| Formula | Symmetry | Theory | Theoretical density [g/cm³] | Energy above the lowest-energy combination of other phases [meV atom⁻¹] | Cohesive energy [eV per atom] |
|---|---|---|---|---|---|
| Li$_{5}$Al$_{3}$Se$_{6}$Br$_{2}$ | No. 217 | r2SCAN+rVV10 | 3.37 | 10 | 3.77 |